Simulation summary

L12 Ni3Fe (1 1 1) surface, 6.1-Å-thick slab | DFT-PBE | net magnetic moment μ: 1.2 μ_B/atom
Fe2AsCl [P4mm], 2D sheet, 2-layer stack | DFT (LDA) | net magnetic moment μ: 1.2 μ_B/atom
MnFe2Co [Cmmm] | DFT-PBEsol | net magnetic moment μ: 1.8 μ_B/atom
TiCoCu2 [Pmmm] | revPBE | net magnetic moment μ: 0.1 μ_B/atom
Fe2CoNi (1 1 0) surface [P4/mmm], 6.1-Å-thick slab | WC | net magnetic moment μ: 2.0 μ_B/atom
PdNi2 [Immm] | DFT-PBE | net magnetic moment μ: 0.6 μ_B/atom
manganese phosphorus triselenide, 2D sheet | DFT-PBEsol | net magnetic moment μ: 0.9 μ_B/atom
CaMn2Se4 [Fd-3m] | DFT-PBEsol (remark: not the ground state) | net magnetic moment μ: 1.1 μ_B/atom
MnSSe [P2/m], 2D sheet, 2-layer stack | rev-vdW-DF2 | net magnetic moment μ: 0.9 μ_B/atom
PtPd2Ni [R3m] | DFT (LDA) (remark: doubtful) | net magnetic moment μ: 0.2 μ_B/atom
cobalt [Fm-3m] | optB88-vdW | net magnetic moment μ: 1.6 μ_B/atom; vs experiment: saturation moment per atom 1.7 μB (fcc, approximate value)
iron monoboride (0 0 1) surface [Cmcm], 8.9-Å-thick slab | DFT-PBEsol | net magnetic moment μ: 0.6 μ_B/atom
CaMnSi [P4/nmm], (100) surface, 7.8 Å film | DFT (LDA) | net magnetic moment μ: 0.6 μ_B/atom
Fe3Co3NiPd2 (10-10) surface [P31m], 7.7-Å-thick slab | DFT-PBEsol (remark: doubtful) | net magnetic moment μ: 1.6 μ_B/atom
Na2CoRuO4 [C2/m] | DFT-PBE | net magnetic moment μ: 0.6 μ_B/atom
Fe3Co2Ni3 [Pm] | DFT-PBEsol | net magnetic moment μ: 1.5 μ_B/atom
Bi2FeRuO6 [R3] | DFT-PBEsol | net magnetic moment μ: 0.4 μ_B/atom
nickel (1 1 0) surface, 6.1-Å-thick slab | DFT-PBE | net magnetic moment μ: 0.7 μ_B/atom
Co3Au (1 1 1) surface [Pm-3m], 8.4-Å-thick slab | DFT-PBE | net magnetic moment μ: 1.3 μ_B/atom
CoCuAl [F-43m] | DFT-PBEsol | net magnetic moment μ: 0.2 μ_B/atom
Fe2Ni3 (10-11) surface [R-3m], 8.5-Å-thick slab | DFT-PBEsol | net magnetic moment μ: 1.5 μ_B/atom
Ru2FePb (1 1 0) surface [Fm-3m], 8.8-Å-thick slab | DFT-PBE | net magnetic moment μ: 0.9 μ_B/atom
Fe4Ni [Fmmm] | DFT-PBEsol | net magnetic moment μ: 1.9 μ_B/atom; vs experiment: Fe0.8Ni0.2 (alloy): saturation moment per atom 2.22 μB
Ti2MnCo (1 1 0) surface [P4/mmm], 6.3-Å-thick slab | DFT-PBE | net magnetic moment μ: 0.3 μ_B/atom